Calculated properties

Task: estimate the r2SCAN+rVV10 result for Cd adatom on free-standing 1L 1H-WS2 with a WS6 nanopore (one W and all six S bonded to it absent) (adsorbed state, 74-atom supercell of the sheet).
Answer: HOMO energy relative to the vacuum level on the atom's side -5.71 eV and lowest unoccupied level relative to vacuum on the atom side -5.52 eV